LAK on r²SCAN geometries run on a-InGaZnO4, Ga atom (bonded to 4 O; 3.20 Å from the defect) at an O vacancy holding one H (charge +1; as H on metal; the missing O was bonded to 3 In; nearest metals In at 2.0 Å, In at 2.1 Å, In at 2.3 Å, Zn at 3.1 Å and In at 3.1 Å) (remark: such values missed their lab check; a learned potential made the glass) finished: ⁷¹Ga QCC (C_Q) = -16.1 MHz